[optB88-vdW//rev-vdW-DF2] CH2NH on Al/Cu-terminated θ-CuAl2(101) (remark: the same calculation in rev-vdW-DF2 missed its lab check): ΔE_ads (negative for stable adsorption) = -1.71 eV, ΔE_f (vs. CH4(g), NH3(g), H2(g)) = 0.64 eV